Computed values

Compound & Symmetry & Case & Method & Result & expt. \\
\hline
Na2CsNbO4 & I-42m, #121 & biaxial ε∥ = -2%, (001) plane & DFT (PBEsol) & ΔE vs. the undeformed cell 4.250 meV atom⁻¹; average in-plane normal stress (+ tensile, − compressive) -1.813 GPa & - \\
CsRbSn2O3 & R-3m & at 1.5 GPa & hybrid DFT (HSE06) & theoretical smallest direct gap 1.623 eV & - \\
zinc germanate (Zn2GeO4) & Imma, #74 & cell parameters taken from Zn2ZrO4 & DFT (PBEsol) & theoretical smallest direct gap 0.890 eV & unstrained Zn2GeO4 (R-3): band gap 4.68 eV \\
ZnAlAsS & R3m, #160 & - & MS-B86bl & formation enthalpy -0.63 eV/atom & - \\
TaNbF8 & Cmmm, #65 & - & r²SCAN+D3(BJ) & density 5.375 g cm⁻³; mean distance to the closest neighbouring atom 1.915 Å; a 5.780 Å; c 5.778 Å; average distance from Nb to its 6 nearest neighbors 2.038 Å; average distance from Ta to its 6 nearest neighbors 1.939 Å & - \\
ScCuSi & Cmcm, #63 & - & r²SCAN+D3(BJ) & DOS within ~0.4 eV of EF 0.422 states/eV per atom & - \\
Ti5ZnAl4 & P4/mmm, #123 & - & DFT (PBEsol) & bulk elastic modulus 121 GPa & - \\
BeZnTe2 & Pmn2_1, #31 & -2.4% [001] uniaxial strain & DFT (r2SCAN) & ΔE vs. the undeformed cell 2.689 meV atom⁻¹; uniaxial normal stress (compression negative) -1.377 GPa & - \\
Pt2NiCuAl2 & R3m, #160 & [1-100], [11-20] shear strain component = +6.75% & PBEsol+DMFT & max. long-lived d moment (PM state) 0.288 Bohr magnetons; maximum equal-time d-shell moment 1.031 Bohr magnetons; quasiparticle mass enhancement 1/Z 1.588 & - \\
Ti3VC2Ga2 & P3m1, #156 & - & hybrid DFT (HSE06) & lowest optical-branch frequency at the BZ center (negative for an imaginary mode) 92.92 cm^-1 & - \\
BaZrN2 & I-42d & - & OFR2 & mh* (harmonic average over directions) 0.917 m₀ & - \\
Rh3Al & P6_3/mmc, #194 & - & hybrid DFT (HSE06) & formation enthalpy -0.63 eV/atom & - \\